With HSE12s, we obtain for Ni2Zn2Ge (space group P-3m1) a density of states N(E) averaged over approximately EF ± 0.4 eV of 0.338 states/eV per atom.
With WC, we obtain for Cd2Ti4SiC (space group P2/m, no. 10) (superlattice with 1/1 periodicity) a density of states N(E) averaged over approximately EF ± 0.4 eV of 0.658 states/eV per atom.
Calculations on YCu3AsP (space group P-3m1) (2 + 2 superlattice) with WC yield a density of states N(E) averaged over approximately EF ± 0.4 eV of 0.119 states/eV per atom.
With PBEsol, we obtain for Y2CuInC (space group P4/mmm) a density of states N(E) averaged over approximately EF ± 0.4 eV of 0.703 states/eV per atom.
With WC, we obtain for Y3ZnN (space group P4/mmm) a density of states N(E) averaged over approximately EF ± 0.4 eV of 0.872 states/eV per atom.
Calculations on A15 Mo3Ge with WC yield a density of states N(E) averaged over approximately EF ± 0.4 eV of 0.502 states/eV per atom.
Calculations on Hf2ZrTiN2 (space group P2/m, no. 10) (superlattice with 2/2 periodicity) with PBEsol yield a density of states N(E) averaged over approximately EF ± 0.4 eV of 0.759 states/eV per atom.
Calculations on LuScMn2Ru2Ge4 (space group C222) with r2SCAN yield a density of states N(E) averaged over approximately EF ± 0.4 eV of 0.398 states/eV per atom, a spin polarisation near the Fermi level of 6.27 % and a maximum local spin moment of 3.314 Bohr magnetons.
Calculations on Al2AsP (space group P-6m2) (1 + 1 superlattice) with r2SCAN yield a density of states N(E) averaged over approximately EF ± 0.4 eV of 0.190 states/eV per atom, an isotropic shear modulus μ (Hill approximation) of 39.93 GPa, a VRH-averaged elastic modulus E of 106.0 GPa, a ν (Hill average) of 0.328, a polycrystalline longitudinal elastic wave velocity vl of 6.319 km s⁻¹ and a transverse acoustic velocity vT in polycrystalline form of 3.199 km s⁻¹.
Calculations on Ir2CoNi (space group I-4m2, no. 119) with HSE12s+SOC yield a density of states N(E) averaged over approximately EF ± 0.4 eV of 0.586 states/eV per atom.
Calculations on MgIrRuCoC (space group Pmmm, no. 47) (superlattice with 3/3 periodicity) with PBEsol yield a density of states N(E) averaged over approximately EF ± 0.4 eV of 0.817 states/eV per atom.
Calculations on Mn2CoIn (space group F-43m, no. 216) with MS2 (remark: not the ground state) yield a density of states N(E) averaged over approximately EF ± 0.4 eV of 0.628 states/eV per atom, a spin polarisation near the Fermi level of -17.28 % and a maximum local spin moment of 3.453 Bohr magnetons.
With LDA (VWN), we obtain for NiIr2Si2 (space group P-3m1, no. 164) a density of states N(E) averaged over approximately EF ± 0.4 eV of 0.456 states/eV per atom.
Calculations on TiMoMgC (space group P63mc, no. 186) with LDA yield a density of states N(E) averaged over approximately EF ± 0.4 eV of 0.665 states/eV per atom.
With r2SCAN, we obtain for Zr6FeSe2 (space group P-62m) a density of states N(E) averaged over approximately EF ± 0.4 eV of 0.751 states/eV per atom.
With MS-B86bl, we obtain for Hf4Ga2BC (space group R3m, no. 160) (superlattice with 1/1 periodicity) a density of states N(E) averaged over approximately EF ± 0.4 eV of 0.567 states/eV per atom.
With HISS, we obtain for Ba2ScBiN6 (space group P4/mmm, no. 123) (superlattice with 1/1 periodicity) (remark: doubtful: the cells may be in different spin or electronic states, so their differences needn't come from the stated change) a density of states N(E) averaged over approximately EF ± 0.4 eV of 0.619 states/eV per atom.
With HSE06, we obtain for ordered Mo3Mg0.5Cd0.5 (space group P-4m2, no. 115) (superlattice with 2/2 periodicity) (remark: doubtful: the average over energy may be far from the value at the Fermi level itself, and can even change the other way) a density of states N(E) averaged over approximately EF ± 0.4 eV of 0.520 states/eV per atom.
With r2SCAN, we obtain for Ta4MoWFe2 (space group P4/mmm, no. 123) (superlattice with 1/1 periodicity) a density of states N(E) averaged over approximately EF ± 0.4 eV of 0.687 states/eV per atom, a spin polarisation near the Fermi level of 16.17 % and a maximum local spin moment of 1.815 Bohr magnetons.
With PBEsol, we obtain for BaSrMg4Cu2In2 (space group P4mm, no. 99) (superlattice with 2/2 periodicity) a density of states N(E) averaged over approximately EF ± 0.4 eV of 0.660 states/eV per atom.
With r2SCAN, we obtain for RhAl2Cu2 (space group P4/n) (2 + 2 superlattice) a density of states N(E) averaged over approximately EF ± 0.4 eV of 0.358 states/eV per atom.
With SCAN, we obtain for HfZr3Ti3In (space group P-6m2) (1 + 1 superlattice) a density of states N(E) averaged over approximately EF ± 0.4 eV of 1.083 states/eV per atom.
With HSE06, we obtain for In4TeS (space group Amm2) a density of states N(E) averaged over approximately EF ± 0.4 eV of 0.264 states/eV per atom.
With r2SCAN, we obtain for Y2Si3Ge3 (space group Amm2) (1 + 1 superlattice) a density of states N(E) averaged over approximately EF ± 0.4 eV of 0.308 states/eV per atom.
Calculations on Cd2OTe (space group I-42d) with LDA yield a density of states N(E) averaged over approximately EF ± 0.4 eV of 0.210 states/eV per atom.
Calculations on zeta-Nb4C3 with HSE12 yield a density of states N(E) averaged over approximately EF ± 0.4 eV of 0.215 states/eV per atom.
With HSE06, we obtain for Ti2TaMoCu2 (space group P21/m, no. 11) (superlattice with 2/2 periodicity) a density of states N(E) averaged over approximately EF ± 0.4 eV of 0.561 states/eV per atom.
With LDA, we obtain for ScAgCuIn (space group F-43m, no. 216) a density of states N(E) averaged over approximately EF ± 0.4 eV of 0.371 states/eV per atom.
Calculations on Ir2Ni4Al2C (space group P4/mmm, no. 123) with PBEsol yield a density of states N(E) averaged over approximately EF ± 0.4 eV of 0.398 states/eV per atom.
With LDA (VWN), we obtain for InS (space group Fm-3m, no. 225) a density of states N(E) averaged over approximately EF ± 0.4 eV of 0.445 states/eV per atom.
With LDA, we obtain for TaMnO2F4 (space group P4/mmm, no. 123) (superlattice with 1/1 periodicity) a density of states N(E) averaged over approximately EF ± 0.4 eV of 0.132 states/eV per atom, a spin polarisation near the Fermi level of 45.84 % and a maximum local spin moment of 3.030 Bohr magnetons.
With r2SCAN, we obtain for Sc4Os3Ru3Co2 (space group R-3m, no. 166) (superlattice with 2/2 periodicity) a density of states N(E) averaged over approximately EF ± 0.4 eV of 0.776 states/eV per atom, a spin polarisation near the Fermi level of -19.65 % and a maximum local spin moment of 1.483 Bohr magnetons.